scalar-relativistic Hartree-Fock run on neutral Y atom interacting with a neutral Te atom in vacuum, zero of energy at infinitely separated atoms, lowest electronic state obtained (remark: not checked against measurements) finished: interaction potential at an internuclear distance of 0.8 Å = 615.9 eV, interaction potential at an internuclear distance of 0.9 Å = 389.1 eV, interaction potential at an internuclear distance of 1 Å = 257.7 eV, interaction potential at an internuclear distance of 1.1 Å = 176.0 eV, interaction potential at an internuclear distance of 1.2 Å = 121.8 eV, interaction potential at an internuclear distance of 1.3 Å = 84.75 eV
r²SCAN+rVV10 run on bare ruthenium(0001), reaction Hf(NMe2)4 → Hf(NMe2)3* + NMe2* (Hf(NMe2)4 = tetrakis(dimethylamido)hafnium) at a full inhibitor layer of CF3COOH (bound by CF3COOH → C2O2F3* + ½ H2; 6.3 per nm²), less one molecule per cell,, cell footprint 1.57 nm² (remark: the inhibitors move aside, over an unknown barrier) finished: net Bader charge of the reacting Ru atom at the TS = 0.07 e, net Bader charge of the reacting Hf atom at the TS = 2.37 e, net Bader charge of the reacting N atom at the TS = -1.16 e
r²SCAN on r²SCAN+rVV10 geometries run on fluorinated monoclinic HfO2(-111) surface (18.3 F/nm²), surface Hf atom (bonded to 3 O and 3 F, and to Cl of the adsorbate; 2.2 Å below the adsorbate-free surface's top heavy atom) beside intact adsorbed SiMe3Cl, 0.76 nm⁻² coverage (remark: the surface is metastable, as it has a lower form; a bond of the surface opens) finished: initial-state Bader charge of Hf (no core hole) = 2.65 e, Bader charge of Hf with the core hole (hole charge included) = 2.81 e
r2SCAN run on amorphous InGaZnO4 of low density (4.75 g/cm³), O atom (bonded to 2 In and 1 Ga at 1.86 to 2.05 Å), defect-free, quenched sample 7 (remark: such values missed their lab check; a learned potential made the glass) finished: nuclear quadrupole coupling constant C_Q of ¹⁷O = 5.59 MHz, EFG tensor asymmetry = 0.13
DLPNO-CCSD(T)/CBS//B3LYP-D4 plus ωB97M-V/SMD solvation run on breaking of the Si–O bond in the SiO2 model compound SiF3-OSiH3 by the HO2⁻ ion (its O–O bond remaining unbroken) under aqueous conditions, associative attack at 1 molar etchant, with 3 more water molecules included explicitly (remark: this method missed its lab check) finished: relative Gibbs energy of TS4 (3 H transfers, 25 °C, separated reactants taken as zero) = 9.1 kJ/mol, Gibbs free energy of the fourth intermediate (adduct) relative to the separated reactants at 25 °C = -12.4 kJ/mol, relative Gibbs energy of the post-reaction complex (25 °C, separated reactants as zero) = -37.5 kJ/mol
LAK on r²SCAN geometries run on amorphous In-Ga-Zn oxide (In:Ga:Zn = 1:2:1), Ga atom (bonded to 4 O; 2.89 Å from the defect) at interstitial H (charge +1; as a hydroxyl; nearest metals Ga at 2.3 Å, Zn at 2.4 Å, Ga at 2.5 Å, Zn at 2.7 Å and Ga at 2.9 Å) (remark: such values missed their lab check; a learned potential made the glass) finished: NQCC C_Q for Ga-71 = 32.0 MHz
B2GP-PLYP-D3(BJ)//ωB97X-D3(BJ) run on the gas-phase ion-pair formation e⁻ + HfI(NMe2) → Hf(NMe2)⁺ + I⁻ + e⁻ (remark: not checked against measurements) finished: minimum energy thermochemically required for the reaction at 0 K = 6.73 eV
HSE06 on r²SCAN+rVV10 geometries run on Y-substituted perovskite SrTiO3 (1 Y_Ti + 1 H_i per 4 f.u.), minimum-energy configuration among those examined, symmetry P1, at zero applied stress (remark: not checked against measurements) finished: calculated band gap E_g = 3.55 eV
harmonic transition-state theory on rev-vdW-DF2 run on *CH2CC → *CHCC + *H over Mo(111) (remark: this method missed its lab check on barriers) finished: base-10 logarithm of the forward reaction rate constant in s⁻¹ at 200 °C = 6.9, base-10 logarithm of the forward reaction rate constant in s⁻¹ at 300 °C = 8.0, base-10 logarithm of the forward reaction rate constant in s⁻¹ at 400 °C = 8.8, log10 of the reverse reaction rate per site in s⁻¹ at unit coverages and 300 °C = 6.4
r²SCAN+rVV10//rev-vdW-DF2 run on dissociation of adsorbed Al(CH3)3F into adsorbed Al(CH3)3 and F on the Al/Ir-terminated IrAl(110) surface (remark: the same calculation in rev-vdW-DF2 missed its lab check) finished: E_TS − E_IS, with the adsorbed reactant as initial state = 1.79 eV
PBEsol on r²SCAN geometries run on aluminum interstitial in amorphous SiOCN with 11% hydrogen, charge state 0, ground-state site in each structural model, averaged over models (remark: not checked against measurements; the glass is a bond-switching model) finished: heat of solution relative to bulk Al = 1.20 eV, solution energy relative to a free Al atom = -2.61 eV
RPBE on r²SCAN+rVV10 geometries run on ferroelectric o-phase (Pca21) Hf0.5Zr0.5O2 (111) layer between two grounded Ru (0001) contacts, thickness: 8 cation planes, alloy: ordered, electrodes: hcp Ru strained to the film, model: abrupt single-domain, P reference: cubic fluorite (remark: not checked against measurements) finished: electric field across the film thickness (negative when opposing the polarisation) = 1.0 MV/cm
r²SCAN+rVV10 run on otherwise bare anatase TiO2(101) slab carrying 7.8 adsorbed HBr per nm², simulation cell with a 1.16 nm² cross-section parallel to the surface (remark: a rebuilt layer, which a real surface needn't reach) finished: vacuum level shift relative to the unmodified surface, referenced to the electrostatic potential deep in the slab = 1.02 eV
r²SCAN+rVV10//rev-vdW-DF2 run on SiBr2I2 adsorbed on Si-terminated C49-TiSi2(021) (axes a < c < b) (remark: the same calculation in rev-vdW-DF2 missed its lab check; some starts fell apart, so it may be short-lived) finished: adsorption energy ΔE_ads (exothermic negative) = -0.56 eV, reaction energy of formation from gaseous HBr, SiH4, HI and H2 = -3.49 eV
optB88-vdW//r²SCAN+rVV10 run on amorphous SiO2 surface with a Si-CH3 density of 4.1 nm⁻², reaction Ru(tmm)(CO)3 → Ru(tmm)(CO)2* + CO (Ru(tmm)(CO)3 = tricarbonyl(trimethylenemethane)ruthenium), cell footprint 1.45 nm² (remark: not checked against measurements; may include the release of crowding strain; one patch of a glass that a learned potential made; the slab may have a lower form) finished: final-state energy with products adsorbed, relative to reactants at infinite separation = 0.67 eV, net reaction energy with reactants and products at infinite separation = 0.97 eV, gaseous product desorption energy = 0.31 eV
HSE06+D3(BJ)//r²SCAN+rVV10 run on W_2 cluster supported on a MoS2 monolayer, most favorable adsorption geometry found, cluster unreacted with the surface (remark: the same calculation in r2SCAN+rVV10 missed its lab check; rests on an intact structure that is metastable against reacting with the surface) finished: energy per atom to break the cluster up completely into isolated adatoms on the surface = 1.32 eV, energy to remove one atom from the cluster as an isolated adatom = 2.65 eV, E_b/n relative to isolated gas-phase atoms (positive = bound) = 3.38 eV
r2SCAN run on nitrogen-deficient layered hexagonal Al0.75Sc0.25N (no buckling allowed) with Ca at a cation fraction of 18.8% compensated by vacancies at 6.25% of the nitrogen positions, no applied stress, one SQS realization with cell contents Al27Sc12Ca9N45 (remark: not checked against measurements) finished: unit-cell dimension a = 3.554 Å, unit-cell edge c = 4.380 Å
B3LYP-D4/C-PCM with no outer waters run on [InI(H2O)5]2+ cation in aqueous media, octahedral, spin multiplicity 1 finished: O–H bond length for the most positively charged H = 0.974 Å, zero-point energy correction = 327.4 kJ/mol, CN_In = 6
ωB97M-V//ωB97X-D3(BJ) run on splitting of SnH2(CF3)⁺ in vacuum into neutral SnH2 and the CF3 cation (remark: not checked against measurements) finished: reaction energy for dissociation at 0 K = 2.63 eV
PBEsol (partly with r²SCAN force constants) + T-matrix and Boltzmann transport run on aluminum nitride, point defect As_N, +1 charge state with 1 unpaired spin, without phonon-carrier scattering, isotropic average (remark: the same calculation in r2SCAN missed its lab check on dopants that give free carriers; the defect's scattering is probably a little low; leaves out scattering by the defect's spin or reorientation; from a small supercell, whose images affect the defect strongly; sensitive to a small gap between the defect's levels) finished: critical defect concentration for a 10% drop in κ_L at 300 K = 1.2e+18 cm^-3, critical defect concentration for a 50% drop in κ_L at 300 K = 2.3e+19 cm^-3
r²SCAN-D4//ωB97X-D3(BJ) run on gaseous HfF4(NMe3), name: tetrafluoro(trimethylamine)hafnium (remark: not checked against measurements) finished: VIE = 10.32 eV, adiabatic ionization potential (cation consists of loosely bound fragments) = 8.46 eV
HSE06 ΔSCF on r²SCAN geometries run on diamond cubic Si (Fd-3m), Bi on Si's site next to S on Si's site, charge +1, atom: S with 3 Si at 2.30 Å, part of the defect (remark: such values missed their lab check, which had only other elements; one k-point can split like atoms by about 0.3 eV; less sure, as charge may have moved towards the hole) finished: S 2p core-level shift with respect to S_Si in the 0 charge state = 0.21 eV
ωB97M(2)//PBE0-D3(BJ) run on gas-phase reaction Rh(hfac)3 → Rh(hfac)2 + hfac, hfac: hexafluoroacetylacetonato (remark: not checked against measurements) finished: bond dissociation energy at 298 K (as an enthalpy) = 327.2 kJ/mol
B2GP-PLYP-D3(BJ)//ωB97X-D3(BJ) run on gaseous Ru(NH2)3⁻, singlet, anion of: triamidoruthenium finished: singlet-to-triplet electronic energy change = 0.83 eV
rev-vdW-DF2 run on reaction SiN* → N* + Si* on Si-terminated MnP-type RhSi(011) (axes b < a < c) (remark: this method missed its lab check) finished: E_TS − E_IS, with the adsorbed reactant as initial state = 1.26 eV
LAK + Landauer transport run on the bcc Mo(110) / I4/mmm Al4Ca(100) junction, listed from the bottom up, matched at 21:3 surface cells, strained by up to 0.8%, each crystal's close-packed rows turned from the last one's by 9° (remark: the same calculation in r2SCAN missed its lab check on sharp joins of pure metals; an idealized interface) finished: specific resistance = 2.97 fΩ m², R̄ (incident from bottom Mo) = 80.5 %, mean interface reflection probability for electrons from the upper Al4Ca = 49.3 %, Landauer conductance per unit area = 0.2185 ×10¹⁵ S/m²
HSE06 run on beta-Si3N4 (P63/m), Al on Si's site next to a vacancy of N, charge -1, spin 1/2, on the N site with 3 Si at a mean 1.73 Å, about Cs symmetry, nucleus: Si with 3 N at 1.76 to 1.78 Å, with the most spin (remark: the isotropic part lacks core polarization) finished: smallest-magnitude principal value of the ²⁹Si hyperfine tensor = -696 MHz, ²⁹Si principal hyperfine coupling constant (intermediate in magnitude) = -696 MHz, ²⁹Si A-tensor eigenvalue of greatest magnitude = -799 MHz
r2SCAN run on the Σ21 (541)[-111] symmetric tilt grain boundary in fcc Ir finished: r_max of interstitial sites (site centre to nearest nucleus) = 2.25 Å
HSE06 (relaxed in HSE06) run on STHs (O-O peroxide defect, q = +2) in a-In-Ga-O (In/Ga = 2/1), within a few Å of an O site at E_V, initially d(O–Ga) = 1.86, 1.87 Å and d(O–In) = 2.15 Å (remark: a learned potential made the glass; not checked against measurements, and a related check on crystals missed; one site in one model; includes a lasting rearrangement of the glass) finished: correlation energy U including structural relaxation = -0.84 eV
r²SCAN-D4/SMD//B3LYP-D4 with no outer waters run on aqueous conversion of [Mg(C2O4)(H2O)4] (octahedral, singlet, ligand bound by 2 carboxyl O) to [Mg(C2O4)(H2O)3] (trigonal bipyramidal, singlet, ligand bound by 2 carboxyl O), balanced by liquid water; ligand, in any protonation state: oxalate (remark: not checked against measurements) finished: standard Gibbs energy change at 25 °C = 14.9 kJ/mol
r2SCAN run on B1-phase GaN with Er occupying 50% of cation sites, no applied stress, one SQS realization with cell contents Ga24Er24N48 (remark: not checked against measurements) finished: unit-cell dimension a = 4.675 Å
rev-vdW-DF2 run on RhCl(PF3)2 on C2H5/Rh(111) at a precoverage of 5.1 C2H5/nm², 1.57 nm² of surface per periodic cell (remark: a rough estimate, and no saddle) finished: penetration barrier through the adlayer, relative to the gas-phase molecule = 0.35 eV